- a-SiO2 functionalized with OH at 4.1 groups/nm², C atom (in C4H12N, which has no bond to the surface; bonded to 2 H, N and C; one of 2 alike) of reacted HNEt2 (turned into C4H12N (with H from the slab, with no bond to the surface)), adsorption density 0.69 nm⁻²: r²SCAN on r²SCAN+rVV10 geometries (remark: one small patch, and a learned potential made the glass; the surface is metastable, as it has a lower form; other products may be lower) ground-state Bader charge of C 0.32 e, Bader atomic charge q(C) in the core-hole final state, hole charge counted -0.78 e, Bader electrons gained by the adsorbate upon core-hole creation (overestimates the charge transfer) 0.07, range of initial-state C 1s core-level shifts among like atoms (max − min) 0.20 eV
- adsorbate-free Ru (0001) facet, C atom (in C8H20N2Si; bonded to N and 3 C; C-N 1.51 Å, C-C 1.52 to 1.53 Å) of reacted SiH2(NHtBu)2 (split into C8H21N2Si (on Ru) and H (on Ru)), adsorption density 0.63 nm⁻²: r²SCAN on r²SCAN+rVV10 geometries (remark: other products may be lower) ground-state Bader charge of C 0.35 e, Bader atomic charge q(C) in the core-hole final state, hole charge counted -0.72 e, Bader electrons gained by the adsorbate upon core-hole creation (overestimates the charge transfer) 0.55
- a-HfO2 functionalized with OH at 6.7 groups/nm², C atom (bonded to 4 C) of intact adsorbed tBuCOOH, adsorption density 0.84 nm⁻²: r²SCAN on r²SCAN+rVV10 geometries (remark: one small patch, and a learned potential made the glass; at best metastable, as a reacted form is lower) ground-state Bader charge of C 0.09 e, Bader atomic charge q(C) in the core-hole final state, hole charge counted -1.02 e, Bader electrons gained by the adsorbate upon core-hole creation (overestimates the charge transfer) 0.10
- pristine (0001) facet of α-phase Al2O3, C atom (bonded to H, 2 C and Ru; one of 10 alike) of intact adsorbed RuCp2, adsorption density 0.73 nm⁻²: r²SCAN on r²SCAN+rVV10 geometries ground-state Bader charge of C -0.14 e, Bader atomic charge q(C) in the core-hole final state, hole charge counted -1.24 e, Bader electrons gained by the adsorbate upon core-hole creation (overestimates the charge transfer) 0.09, range of initial-state C 1s core-level shifts among like atoms (max − min) 0.43 eV
- clean NiSi(010) (Pnma setting, b the shortest axis), C atom (in C3H5O; bonded to 3 H and C) of reacted EtCOOH (split into C3H5O (on Ni and Si) and OH (on Si)), adsorption density 0.89 nm⁻²: r²SCAN on r²SCAN+rVV10 geometries (remark: the thin slab distorts; the surface is metastable, as it has a lower form; other products may be lower) ground-state Bader charge of C 0.02 e, Bader atomic charge q(C) in the core-hole final state, hole charge counted -1.10 e, Bader electrons gained by the adsorbate upon core-hole creation (overestimates the charge transfer) 0.52
- adsorbate-free W (110) facet, C atom (bonded to 3 H and C) of intact adsorbed HexSH, adsorption density 0.88 nm⁻²: r²SCAN on r²SCAN+rVV10 geometries (remark: at best metastable, as a reacted form is lower) ground-state Bader charge of C -0.01 e, Bader atomic charge q(C) in the core-hole final state, hole charge counted -1.11 e, Bader electrons gained by the adsorbate upon core-hole creation (overestimates the charge transfer) 0.33
- adsorbate-free Ir (111) facet, C atom (bonded to H, 2 C and Zr; one of 5 alike) of intact adsorbed ZrCp(NMe2)3, adsorption density 0.98 nm⁻²: r²SCAN on r²SCAN+rVV10 geometries (remark: at best metastable, as a reacted form is lower; the hole is probably overscreened in this small cell; a charge-transfer final state, so the main line may lie higher) Bader atomic charge q(C) in the core-hole final state, hole charge counted -1.29 e, Bader electrons gained by the adsorbate upon core-hole creation (overestimates the charge transfer) 0.76
- clean NiAl(110), C atom (in CH3; bonded to 3 H, and to Al and 2 Ni of the surface) of reacted ZnMe2 (split into CH3Zn (on Al and Ni) and CH3 (on Al and Ni)), adsorption density 1.08 nm⁻²: r²SCAN on r²SCAN+rVV10 geometries (remark: other products may be lower) ground-state Bader charge of C -0.69 e, Bader atomic charge q(C) in the core-hole final state, hole charge counted -1.35 e, Bader electrons gained by the adsorbate upon core-hole creation (overestimates the charge transfer) 0.58
- clean TiN(100), C atom (bonded to 3 H and C) of intact adsorbed MeCHO, adsorption density 0.86 nm⁻²: r²SCAN on r²SCAN+rVV10 geometries (remark: the hole is probably overscreened in this small cell) Bader atomic charge q(C) in the core-hole final state, hole charge counted -1.11 e, Bader electrons gained by the adsorbate upon core-hole creation (overestimates the charge transfer) 0.49
- Si (Fd-3m), C substituting for Si at the (111) coherent twin boundary, net charge 0 e: r²SCAN (VASP) net atomic charge of C from Bader analysis, site nearest the fault plane -2.4 e, d_min(C–Si) at the site closest to the fault plane 2.013 Å, C off-site displacement (site nearest the fault plane) 0.01 Å, Bader charge on C in the bulk-like region far from the fault -2.4 e, shortest C–Si bond length far from the fault 2.012 Å, off-site shift Δr(C) at a site remote from the fault 0.00 Å
- pristine β-Si3N4(0001), C atom (bonded to 3 H, and to Si of the surface) of intact adsorbed InMe3, adsorption density 0.67 nm⁻²: r²SCAN on r²SCAN+rVV10 geometries (remark: the surface is metastable, as it has a lower form; partly dissociated, with a bond stretched by over 18%; at best metastable, as a reacted form is lower) ground-state Bader charge of C -0.74 e, Bader atomic charge q(C) in the core-hole final state, hole charge counted -1.43 e, Bader electrons gained by the adsorbate upon core-hole creation (overestimates the charge transfer) 0.23
- adsorbate-free Mo (110) facet, C atom (bonded to 3 H and S) of intact adsorbed MeSO3H, adsorption density 0.89 nm⁻²: r²SCAN on r²SCAN+rVV10 geometries (remark: at best metastable, as a reacted form is lower) ground-state Bader charge of C -0.18 e